Computed values

compound & space group & functional & result \\
\hline
FeAcIO$_6$ & P312, #149 & r2SCAN & net moment 0.00 μB per atom \\
ZrW4Mo5 & P4/mmm & r2SCAN & states at the Fermi level per eV per atom of its element (Zr 4d) 0.33; states at the Fermi level per eV per atom of its element (W 5d) 0.21; states at the Fermi level per eV per atom of its element (Mo 4d) 0.50 \\
Bi$_2$Se$_2$ICl & P3m1, #156 & r2SCAN+rVV10 shifted to the HSE06 gap & refractive index at 589 nm (across c) 3.56; refractive index at 589 nm (along c) 3.15 \\
C$_5$H$_3$ClN$_2$O$_2$ & P2$_1$/c, #14 & r2SCAN+rVV10 & hole mass (at 2° from the normal to the bc plane) 1.4 m_e; hole mass (at 2° from c) 6.5 m_e; hole mass (along b) 7.3 m_e \\
PdRb$_4$SbCl$_{12}$ & P4/mmm, #123 & r2SCAN+rVV10 & net spin moment (with spin-orbit coupling) 0.86 μB per formula unit \\
Co$_2$La$_2$SiC & Immm, #71 & r2SCAN & electrons per atom (filled shells, La 5d) 2.1; band centre from the Fermi level (filled shells, La 5d) -2.53 eV; electrons per atom (filled shells, La 4f) 0.2; band centre from the Fermi level (filled shells, La 4f) -2.04 eV; electrons per atom (filled shells, Co 3d) 7.8; band centre from the Fermi level (filled shells, Co 3d) -2.25 eV \\
SnAl$_2$MgBa & Imm2, #44 & r2SCAN & quadrupole coupling size (Mg) 4.44 MHz; highest NQR line (Mg) 1.26 MHz; field gradient Vzz (Sn) -15.1 ×10²¹ V/m²; field gradient's asymmetry (Sn) 0.16 \\
OsPuRbO$_6$ & Imma, #74 & r2SCAN & energy of formation -2.01 eV per atom \\
β-AlF$_3$ & - & r2SCAN & electrons per atom (filled shells, Al 3p) 0.5; band centre from the valence band top (filled shells, Al 3p) -3.56 eV; electrons per atom (filled shells, F 2p) 5.7; band centre from the valence band top (filled shells, F 2p) -1.98 eV \\
PuN3O6 & R3m, No. 160 & r2SCAN shifted to the HSE06 gap & refractive index at long wavelengths 1.82; electronic permittivity 3.29; refractive index at 589 nm 1.86; birefringence at long wavelengths 0.098; birefringence at 589 nm 0.112; Abbe number 21 \\
BiFeSe$_3$O$_9$ & P2$_1$2$_1$2$_1$, #19 & r2SCAN+U shifted to the HSE06 gap & refractive index at 589 nm (along a) 2.04; refractive index at 589 nm (along b) 2.09; refractive index at 589 nm (along c) 2.03 \\
Pd$_2$YBa$_3$O$_9$ & P6$_3$/mmc, #194 & r2SCAN & magnetisation 0.053 T; spin polarisation at Fermi level -80 % \\
NpMnTlBr$_6$ & P$\bar{3}$1c, #163 & HSE06 & calculated least direct gap 3.75 eV \\
AgSrSbTe$_3$ & P2$_1$/m, #11 & r2SCAN+rVV10 & elastic constant (C11) 41.2 GPa; elastic constant (C12) 26.1 GPa; elastic constant (C13) 28.8 GPa; elastic constant (C22) 76.5 GPa; elastic constant (C23) 22.9 GPa; elastic constant (C33) 68.5 GPa \\
SrZn3As3 & P63/m & r2SCAN+rVV10 & colour CIELAB (L*) 52; colour CIELAB (a*) 1; colour CIELAB (b*) -17; colour CIELAB (C*) 17 \\
AgPd$_2$Mg$_8$ & Cm, #8 & r2SCAN & field gradient Vzz (Ag) 4.23 ×10²¹ V/m²; field gradient's asymmetry (Ag) 0.32 \\